When an O atom (bonded to 3 In; 3.16 Å from the defect) at an O vacancy holding one H (charge -1; as H on metal; the missing O was bonded to 2 In and 1 Ga; nearest metals In at 1.9 Å, Ga at 2.1 Å, In at 2.3 Å, Zn at 2.7 Å and Zn at 3.2 Å) in amorphous oxide with a metal composition of In:Ga:Zn = 2:1:1 is calculated with DFT-r2SCAN (remark: such values missed their lab check; a learned potential made the glass; it may ionize in a larger cell; metals trap two of the electrons, and in HSE06 such forms are almost never as stable as charge +1), the C_Q (e²qQ/h) of ¹⁷O is 5.49 MHz and the EFG asymmetry parameter η is 0.07.
When an O atom (bonded to 1 In and 3 Zn; 2.76 Å from the defect) at interstitial H (charge +1; as a hydroxyl; nearest metals Zn at 2.4 Å, Zn at 2.5 Å, Zn at 2.6 Å, In at 2.7 Å and Zn at 2.9 Å) in a-InGaZnO₄ is calculated with HSE06 on r²SCAN geometries (remark: such values missed their lab check; a learned potential made the glass; includes a lasting rearrangement of the glass), the C_Q (e²qQ/h) of ¹⁷O is 2.27 MHz.
When an O atom (bonded to 3 Ga at 1.87 to 1.97 Å) in amorphous Ga-Zn oxide (Ga:Zn = 5:1) (defect-free, quenched sample 2) is calculated with HSE06 on r²SCAN geometries (remark: such values missed their lab check; a learned potential made the glass), the C_Q (e²qQ/h) of ¹⁷O is 6.46 MHz.
When an O atom (bonded to 2 Ga and 1 Zn at 1.82 to 1.97 Å) in amorphous oxide with a metal composition of In:Ga:Zn = 1:2:1 (pristine, quenched model 4) is calculated with r²SCAN with semicore states (remark: such values missed their lab check; a learned potential made the glass), the C_Q (e²qQ/h) of ¹⁷O is 5.25 MHz.
When an O atom (bonded to 2 In, 1 Ga and 1 Zn at 1.86 to 2.30 Å) in amorphous oxide with a metal composition of In:Ga:Zn = 2:3:1 (pristine, quenched model 1) is calculated with r²SCAN with semicore states (remark: such values missed their lab check; a learned potential made the glass), the C_Q (e²qQ/h) of ¹⁷O is -1.28 MHz.
We ran LAK on r²SCAN geometries on an O atom (bonded to 4 In; 3.27 Å from the defect) at an O vacancy (charge 0; the missing O was bonded to 4 In; nearest metals In at 1.9 Å, In at 2.1 Å, In at 2.3 Å, In at 2.3 Å and In at 3.4 Å) in amorphous oxide with a metal composition of In:Ga:Zn = 10:1:1 (remark: such values missed their lab check; a learned potential made the glass) and found that its C_Q (e²qQ/h) of ¹⁷O is 1.63 MHz.
When an O atom (bonded to 2 In and 1 Ga; to 2 In, 1 Ga and 1 Zn without the defect; 3.50 Å from the defect) at interstitial H (charge -1; as a hydroxyl; nearest metals Ga at 2.4 Å, Ga at 2.5 Å, In at 2.6 Å, Ga at 2.7 Å and In at 2.9 Å) in amorphous oxide with a metal composition of In:Ga:Zn = 1:4:1 is calculated with DFT-r2SCAN (remark: such values missed their lab check; a learned potential made the glass; metals trap two of the electrons, and in HSE06 such forms are almost never as stable as charge +1; includes a lasting rearrangement of the glass), the C_Q (e²qQ/h) of ¹⁷O is 6.12 MHz and the EFG asymmetry parameter η is 0.38.
When an O atom (bonded to 2 Ga and 1 Zn; 3.35 Å from the defect) at interstitial H (charge -1; as H on metal; nearest metals Zn at 1.6 Å, Zn at 1.8 Å, Zn at 2.8 Å, Zn at 3.2 Å and Ga at 3.3 Å) in Ga-Zn-O in the amorphous phase (Ga:Zn at. ratio 1:2) is calculated with LAK on r²SCAN geometries (remark: such values missed their lab check; a learned potential made the glass; usually not the lowest form at this charge; includes a lasting rearrangement of the glass), the C_Q (e²qQ/h) of ¹⁷O is 5.10 MHz.
When an O atom (bonded to 3 In; 3.36 Å from the defect) at an O vacancy (charge 0; the missing O was bonded to 3 In; nearest metals In at 1.8 Å, In at 1.8 Å, In at 2.5 Å, In at 3.4 Å and In at 3.7 Å) in a-In₂O₃ is calculated with HSE06 on r²SCAN geometries (remark: such values missed their lab check; a learned potential made the glass), the C_Q (e²qQ/h) of ¹⁷O is 4.88 MHz.
We ran LAK on r²SCAN geometries on an O atom (bonded to 1 In, 1 Ga and 1 Zn; 3.65 Å from the defect) at an O vacancy holding one H (charge +1; as H on metal; the missing O was bonded to 4 Zn; nearest metals Zn at 1.9 Å, Zn at 2.1 Å, Zn at 2.4 Å, Zn at 2.8 Å and Zn at 2.9 Å) in amorphous oxide with a metal composition of In:Ga:Zn = 1:1:4 (remark: such values missed their lab check; a learned potential made the glass; the sign means little, as η is near 1) and found that its C_Q (e²qQ/h) of ¹⁷O is 3.91 MHz.
When an O atom (bonded to 1 In, 1 Ga and 1 Zn; 3.62 Å from the defect) at interstitial H (charge -1; as a hydroxyl; nearest metals Ga at 2.4 Å, In at 2.6 Å, Zn at 2.9 Å, Ga at 3.1 Å and Ga at 3.3 Å) in amorphous In-Ga-Zn oxide (In:Ga:Zn = 1:1:2) is calculated with DFT-r2SCAN (remark: such values missed their lab check; a learned potential made the glass; metals trap two of the electrons, and in HSE06 such forms are almost never as stable as charge +1; includes a lasting rearrangement of the glass), the C_Q (e²qQ/h) of ¹⁷O is 4.24 MHz and the EFG asymmetry parameter η is 0.15.
We ran HSE06 on r²SCAN geometries on an O atom (bonded to 2 In and 1 Ga; 3.22 Å from the defect) at interstitial H (charge -1; as a hydroxyl; nearest metals Ga at 2.3 Å, In at 2.7 Å, Ga at 2.9 Å, In at 2.9 Å and Ga at 2.9 Å) in amorphous oxide with a metal composition of In:Ga:Zn = 2:2:1 (remark: such values missed their lab check; a learned potential made the glass; metals trap two of the electrons, and in HSE06 such forms are almost never as stable as charge +1) and found that its C_Q (e²qQ/h) of ¹⁷O is -2.86 MHz.
When an O atom (bonded to 2 Ga and 1 Zn; 3.14 Å from the defect) at an O vacancy holding two H (charge 0; as two H on metals; the missing O was bonded to 2 In and 1 Ga; nearest metals In at 1.8 Å, Ga at 1.8 Å, In at 2.3 Å, Ga at 3.1 Å and Ga at 3.2 Å) in amorphous In-Ga-Zn oxide (In:Ga:Zn = 1:3:2) is calculated with HSE06 on r²SCAN geometries (remark: such values missed their lab check; a learned potential made the glass), the C_Q (e²qQ/h) of ¹⁷O is 4.95 MHz.
We ran DFT-r2SCAN on an O atom (bonded to 2 In and 2 Zn; 3.37 Å from the defect) at an O vacancy holding two H (charge +2; as one H on metal and a hydroxyl; the missing O was bonded to 2 In and 2 Zn; nearest metals Zn at 2.0 Å, In at 2.1 Å, In at 2.6 Å, Zn at 3.0 Å and Zn at 3.0 Å) in In-Zn-O in the amorphous phase (In:Zn at. ratio 1:2) (remark: such values missed their lab check; a learned potential made the glass) and found that its C_Q (e²qQ/h) of ¹⁷O is 2.44 MHz and its EFG asymmetry parameter η is 0.35.
When an O atom (bonded to 2 In and 1 Zn; 2.36 Å from the defect) at an O vacancy (charge 0; the missing O was bonded to 3 In; nearest metals In at 1.3 Å, In at 2.2 Å, In at 3.0 Å, Zn at 3.3 Å and In at 3.3 Å) in amorphous oxide with a metal composition of In:Ga:Zn = 5:1:6 is calculated with HSE06 on r²SCAN geometries (remark: such values missed their lab check; a learned potential made the glass; includes a lasting rearrangement of the glass), the C_Q (e²qQ/h) of ¹⁷O is 5.30 MHz.
When an O atom (bonded to 4 In at 2.07 to 2.43 Å) in In-Ga-O in the amorphous phase (In:Ga at. ratio 3:1) (pristine, quenched model 3) is calculated with DFT-r2SCAN (remark: such values missed their lab check; a learned potential made the glass), the C_Q (e²qQ/h) of ¹⁷O is -2.44 MHz and the EFG asymmetry parameter η is 0.79.